DFT results

Si–C scission (cluster: SiF$_{3}$-CH$_{3}$, model for: low-k OSG, etchant: aq. HF$_{2}$⁻), associative pathway, 4 additional explicit waters, etchant concentration 1 mol/L / ωB97M-V/SMD//B3LYP-D4 (remark: this method missed its lab check) / free energy of the pre-reaction complex with respect to the isolated reactants at 25 °C 28.3 kJ/mol / activation free energy from the separated reactants to the first transition state (Si–F bond formation) at 25 °C 32.5 kJ/mol / relative free energy ΔG of the adduct IM1 at 25 °C (separated reactants taken as zero) 1.9 kJ/mol / ΔG‡ of TS2 (Si–F bond making with H transfer, 25 °C) measured from the separated reactants 27.5 kJ/mol / ΔG(IM2) relative to isolated reactants (adduct, T = 25 °C) 24.1 kJ/mol / Gibbs energy of the third transition state relative to the separated reactants (Si-C breaks and 3 H transfers, 25 °C) 107.6 kJ/mol
rutile (TiO$_{2}$), Ti-site vacancy, charge 0, spin 1, about C1 symmetry, nucleus: O with 1 O at 1.21 Å and 2 Ti at 2.41 to 2.61 Å, 1.21 Å from the atom with the most spin / DFT-HSE06 (remark: the state is in doubt) / ¹⁷O A$_{iso}$ -36.1 MHz / ¹⁷O dipolar hyperfine coupling T (A∥ = a$_{iso}$ + 2T) 39.0 MHz / ¹⁷O quadrupole coupling constant -9.82 MHz / nuclear quadrupole coupling asymmetry η 0.11 / integrated spin magnetization in the atom's Voronoi volume 0.835 electrons / PAW-sphere s spin population of the atom 0.013 electrons
Ta6/Mo(110), lowest-energy flat-lying configuration / r²SCAN+rVV10 / shortest Ta-Ta internuclear distance in the cluster 2.72 angstrom / nearest-neighbor distance to a surface Mo atom 2.52 angstrom / cluster net charge from Bader analysis 0.79 e / Hirshfeld-partitioned net spin moment on the supported cluster 1.0 μB / binding energy of the cluster to the surface, relative to the free cluster in the same frozen geometry (positive if bound) 27.09 eV
a shorted capacitor of tetragonal (P4mm) KNbO3 (001) between Al(001) electrodes, 17 cation planes thick, ending in KO, fcc Al strained to fit the film, abrupt single-domain model, at the interface that the polarization points toward / r²SCAN+rVV10 (remark: not checked against measurements; an electrode reconstructed) / number of contacts from film O to electrode Al, normalized by interface area 6.3 per nm² / shortest O(film)–Al(electrode) distance 1.76 angstrom / average O(film)–Al(electrode) bond length 1.76 angstrom / number of contacts from film K to electrode Al, normalized by interface area 31.7 per nm² / shortest K(film)–Al(electrode) distance 3.16 angstrom / average K(film)–Al(electrode) bond length 3.41 angstrom
a Ge vacancy near the interface of SiO2 on Si0.75Ge0.25(001) strained to Si, 6.3 Å into the Si0.75Ge0.25 from interface 1, at a site bonded to 1 Ge + 3 Si, Fermi level at the VBM of Si0.75Ge0.25, against Ge / DFT-r2SCAN (remark: one site in one model; a nearby site is lower; a lower state of another sort isn't counted; not converged with the cell's size; not checked against measurements) / defect formation energy in charge state -2 4.45 eV
hexagonal La$_{2}$O$_{3}$, Bi incorporated on the La sublattice, lowest-energy configuration for each charge state / DFT-r2SCAN (remark: not checked against measurements) / defect relaxation volume in charge state +2 at E$_{F}$ = E$_{VBM}$ 5.1 Å^3 / defect relaxation volume in charge state +2 at E$_{F}$ = E$_{CBM}$ 5.7 Å^3 / formation energy shift per percent of tensile biaxial (001) strain, q = +2, at E$_{F}$ = E$_{V}$ 158 meV/% / rate of change of the formation energy with uniaxial-stress tensile strain along [100], q = +2, Fermi energy at the valence band edge, lowest value over orientations 30 meV/% / maximum strain derivative of the defect formation energy over orientations, uniaxial tension along [100], charge state +2, Fermi level at the VBM 30 meV/%
the aqueous oxidation of the Si-H bond of Si(SiH3)3-H (a cluster model of silicon) by H2O2 with HF, 3 further explicit waters, etchant at 1 mol/L, its parts already together, one-step oxidation / B3LYP-D4/C-PCM (remark: this method missed its lab check; B3LYP-D4 and ωB97M-V disagree, so the saddle may be misplaced) / rise in G at 25 °C evaluated between the same two points as the ωB97M-V barrier 121.1 kJ/mol
the second intermediate in the aqueous cleavage of the B-N bond of B(OH)2-NHSiH3 (a cluster model of SiBN) by OH⁻, 3 further explicit waters, etchant at 1 mol/L, associative path; at this point: adduct / B3LYP-D4/C-PCM / boron–nitrogen separation along the bond to the leaving group 1.716 angstrom
the gas-phase dissociative electron attachment e⁻ + Ti(CF3)(OMe)3 → Ti(OMe)3⁻ + CF3 / PBE0-D3(BJ)//ωB97X-D3(BJ) (remark: not checked against measurements) / E$_{th}$ (thermochemical, 0 K) 2.56 eV
CoSi (P213), free-standing 0.44 nm thick (100) film, 8 atomic layers, both faces Co/Si-terminated and cut 0.87 Å above the next Co/Si layer, 300 K, current along the less conductive in-plane <100> axis / DFT-r2SCAN (remark: not checked against measurements; the relaxation wasn't fully converged; magnetic here, unlike the bulk, perhaps spuriously; functionals differ widely on its moments) / ballistic conductance normalised to width 2.15 G₀/nm / specific ballistic conductance G$_{b}$/A 0.381 ×10¹⁵ S/m² / bulk-normalized ballistic conductance per area 5.79 / σ/σ$_{bulk}$ (same constant τ) 8.54 / majority-spin ballistic conductance fraction G$_{maj}$/(G$_{maj}$ + G$_{min}$) 42 %
CH$_{3}$N(CH$_{2}$)CHCH(O)N(CH$_{3}$)CH$_{3}$/Co(0001) / optB88-vdW//rev-vdW-DF2 (remark: the same calculation in rev-vdW-DF2 missed its lab check) / energy of formation from CH$_{4}$(g), NH$_{3}$(g), H$_{2}$O(g) and H$_{2}$(g) 5.58 eV
HF-aided reaction of liquid water with SiH$_{2}$(SiH$_{3}$)-F (a cluster model of silicon after a halogen etch) that breaks the Si-F bond, associative pathway, 3 additional explicit waters, etchant concentration 1 mol/L / PBE0-D3(BJ)/SMD//B3LYP-D4 (remark: this method missed its lab check) / free energy of the pre-reaction complex with respect to the isolated reactants at 25 °C 28.5 kJ/mol / free energy ΔG of the reaction intermediate referenced to infinitely separated reactants (adduct, 25 °C) 33.2 kJ/mol / ΔG$_{TS2}$ (Si-F breaking + 2 H transfers, T = 25 °C, relative to the free reactants) 59.0 kJ/mol / ΔG of the product complex vs. separated reactants (25 °C) 34.7 kJ/mol
β-Si3N4(0001) with 6.0 Cl and 6.0 NH per nm², reaction Cl* + BuSH → SBu* + HCl (BuSH = butanethiol), 1.50 nm² cell / r²SCAN+rVV10 / S-Si distance of the bond formed in the reaction, in the product geometry 2.15 angstrom
a-In–Ga–Zn–O with cation ratio In:Ga:Zn = 2:1:1, H atom (of a hydroxyl; nearest O at 1.004 and 1.61 Å; its O has In at 2.13 Å (which has 6 O), In at 2.18 Å (6 O), In at 2.51 Å (5 O)) at interstitial H (charge -1; as a hydroxyl; nearest metals In at 2.8 Å, In at 2.8 Å, In at 2.9 Å, In at 3.0 Å and In at 3.1 Å) / LAK on r²SCAN geometries (remark: such values missed their lab check, which had only other elements; a learned potential made the glass; it may ionize in a larger cell; metals trap two of the electrons, and in HSE06 such forms are almost never as stable as charge +1; includes a lasting rearrangement of the glass) / NQCC C_Q for ²H 0.183 MHz / asymmetry parameter of the nuclear quadrupole interaction 0.05
polycrystalline CsCl-type RhAl interconnect line with a 1 nm nonconducting liner, trench twice as deep as wide, 295 K, diffuse walls, no grain boundaries / r²SCAN + a Boltzmann-Landauer line model (remark: not checked against measurements; some of the line model's inputs missed their lab checks) / resistance per length, 12 nm wide trench 755 Ω/μm
amorphous Al2SiO5, one Ar atom / PBE0-D3(BJ) on r²SCAN+rVV10 geometries (remark: not checked against measurements; a learned potential made the glass; in some cells counted from a lower form of the glass) / incorporation energy at the lowest-energy site (relative to the isolated gas species, negative if bound, median of 5 supercells) 0.34 eV
polar orthorhombic (Pca21) HfO2 with Al on 3.12% of the cation sites, Gd on 3.12% of the cation sites and compensating vacancies on 1.56% of the O sites, stress-free, one quasi-random Hf30AlGdO63 cell / HSE06 on r²SCAN+rVV10 geometries (remark: not checked against measurements; 4f levels left out) / computed band gap (counting any defect levels) 5.4 eV
H-covered Ge(001)-2×1, with its top layer of Si, band of the Si-H stretch of SiH bonded to two Ge (one mode per cell) at the reacting site after the step H* + H* → H2(g) (with both atoms from the first of two neighbouring top atoms that aren't dimerised (SiH-H and SiH-H); each site atom also has an outer H), A$_{cell}$ = 2.6 nm² / DFT-PBEsol (remark: not checked against measurements; the product may have lower forms) / out-of-plane IR intensity per cell 14 km/mol
dissociative attachment of a free electron to an isolated IrI molecule producing Ir and I⁻ / PBE0-D3(BJ)//ωB97X-D3(BJ) (remark: not checked against measurements) / E$_{th}$ (thermochemical, 0 K) -0.37 eV
rutile SnO$_{2}$ (P4$_{2}$/mnm), N incorporated on the O sublattice, charge state -1, free-carrier scattering neglected, defect concentration 1 × 10²⁰ cm⁻³, directionally averaged / PBEsol (partly with r²SCAN force constants) + T-matrix and Boltzmann transport (remark: the same calculation in r2SCAN missed its lab check on dopants that give free carriers; the defect's scattering is probably a little low) / lattice thermal conductivity reduction at 300 K 5.9 % / additional thermal resistivity at 300 K 1.6 m K/kW
first transition state in the aqueous cleavage of the Mo-O bond of MoO2(OH)-OMoO2OH (a cluster model of MoO3) by two HF, 3 further explicit waters, etchant at 1 mol/L, its parts already together, a path on which the metal first binds the new group; at this point: Mo-F forms / B3LYP-D4/C-PCM / molybdenum–oxygen separation along the bond to the leaving group 1.865 angstrom / magnitude of the imaginary wavenumber 65 cm⁻¹ / interatomic distance r(Mo-F) for the developing bond 2.917 angstrom / angle between the forming bond and the leaving-group bond 81 degrees
an isolated pair of neutral K and La atoms, lowest electronic state found, spin-unrestricted / scalar-relativistic r²SCAN / spin-squared expectation value ⟨S²⟩ at 2 Å 2.03 / spin-squared expectation value ⟨S²⟩ at 2.2 Å 2.04 / spin-squared expectation value ⟨S²⟩ at 2.4 Å 2.07 / spin-squared expectation value ⟨S²⟩ at 2.6 Å 2.14 / spin-squared expectation value ⟨S²⟩ at 2.8 Å 2.22 / spin-squared expectation value ⟨S²⟩ at 3 Å 2.27
homoepitaxial Zr adatom on Zr(0001) / transition-state theory on PBEsol (remark: the same calculation in r2SCAN+rVV10 missed its lab check on barriers; only a scale, as the barrier is under 3 kT) / single-path hopping rate in the most favorable direction at 25 °C 1.1e+11 s⁻¹ / single-path hopping rate in the most favorable direction at 100 °C 1.8e+11 s⁻¹ / single-path hopping rate in the most favorable direction at 250 °C 3.2e+11 s⁻¹ / single-path hopping rate in the most favorable direction at 400 °C 4.5e+11 s⁻¹
isolated Fe adatom on single-layer MoS$_{2}$ / HSE06+D3(BJ)//r²SCAN+rVV10 (remark: the same calculation in r2SCAN+rVV10 missed its lab check on metal adatoms) / E$_{ad}$, free-atom reference (negative for exothermic adsorption) -1.181 eV
bare W(110), full inhibitor layer of 1,2,4-triazole (bound by triazole → C2H3N3*), 1.48 nm² cell, 2.7 molecules per nm² / r²SCAN+rVV10 (remark: sensitive to the site) / average carbon–tungsten distance for the bonds that attach the adsorbate to the surface 2.37 angstrom / average nitrogen–tungsten distance for the bonds that attach the adsorbate to the surface 2.14 angstrom / average total Bader charge of the largest chemisorbed fragment of a molecule -2.16 e / Δμ per cell vs. the uninhibited surface (positive for positive end outward) 1.23 e Å
Al$_{0.67}$Sc$_{0.33}$N (wurtzite), Gd content 16.7% of cation sites, zero stress, single Al$_{24}$Sc$_{16}$Gd$_{8}$N$_{48}$ SQS, homogeneous polarization switching via the nonpolar h-BN-like phase / DFT-PBEsol (remark: the same calculation in r2SCAN+rVV10 missed its lab check; real films switch at far lower fields) / intrinsic coercive field from the maximum slope of the switching path, forward 9.7 MV/cm / intrinsic coercive field for backward switching, from the steepest slope of the energy path 10.3 MV/cm
Al$_{2}$O$_{3}$ in the amorphous state, reaction Al-O + HBr → Al-Br + H-O of one molecule with one Al-O bond, attack on the Al of an AlO5 unit at one 1.88 Å bond chosen for a low saddle point, leaving O shared by 3 Al at 94° and 131° to that bond / r²SCAN+rVV10 (remark: this method missed its lab check on reaction energies; a learned potential made the glass; other bonds change too; the search is unsure in glasses with a metal; the molecule falls apart with no barrier; the attacked bond doesn't fully break) / reaction Gibbs energy at 25 °C and 1 bar partial pressure of each gas 0.54 eV / reaction Gibbs energy at 400 °C and 1 bar partial pressure of each gas 1.14 eV / reaction Gibbs energy at 900 °C and 1 bar partial pressure of each gas 1.92 eV
the reaction Ta((CH3)3CNH)(NH2)* + H* → Ta(NH2)* + (CH3)3CNH2* on N-terminated ε-TaN(10-11) / optB88-vdW//rev-vdW-DF2 (remark: the same calculation in rev-vdW-DF2 missed its lab check) / barrier height from the separately adsorbed reactants 2.21 eV
amorphous HfO2, reaction Hf-O + CH3OH → Hf-OCH3 + H-O of one molecule with one Hf-O bond, at one 2.25 Å bond picked for a low product, with the attacked Hf bonded to 6 O, and the leaving O to 3 Hf at angles of 106° and 140° to the bond / PBE0-D3(BJ) on r²SCAN+rVV10 geometries (remark: a learned potential made the glass; the molecule splits at another bond first; the attacked bond doesn't fully break) / computed Γ-point band gap of the product supercell 6.46 eV
clean Ru(0001), reaction [C2H5O]* + Ru(tmm)(CO)3 → [C2H5O]Ru(tmm)(CO)2* + CO (Ru(tmm)(CO)3 = tricarbonyl(trimethylenemethane)ruthenium) at a full inhibitor layer of ethanol (bound by EtOH → C2H5O* + ½ H2; 5.7 per nm²), less one molecule per cell,, slab cell with a surface area of 1.57 nm² / optB88-vdW//r²SCAN+rVV10 (remark: not checked against measurements; the top may be a constrained point on the way into the layer) / transition-state level, with the zero of energy at the separated reactants -0.08 eV
zinc-blende GaAs (F-43m), vacancy of Ga next to interstitial H, charge 0, spin 1, about Cs symmetry, nucleus: As with 4 Ga at 2.45 to 2.48 Å, 4.08 Å from the atom with the most spin, mean of 2 alike / DFT-HSE06 (remark: the ground state is unsure) / C$_{Q}$(⁷⁵As) 16.3 MHz / nuclear quadrupole coupling asymmetry η 0.45 / integrated spin magnetization in the atom's Voronoi volume 0.045 electrons / PAW-sphere s spin population of the atom 0.002 electrons / local p-channel spin population (PAW-sphere projection) 0.025 electrons
NiB (Cmcm) / rev-vdW-DF2 / nearest-neighbor B-B distance 1.783 angstrom / d$_{min}$(B-Ni) 2.095 angstrom / nearest-neighbor Ni-Ni distance 2.577 angstrom